{"formula": "BiBr3 (bismuth tribromide)", "sg": "Cmcm", "experiment": "BiBr3 (P21/c): density = 5720 kg/m³ (298 K)", "xc": "r²SCAN+D4", "density ρ [g/cm3]": 5.28, "decomposition energy ΔE_d (compound minus competing phases) [meV per atom]": 91}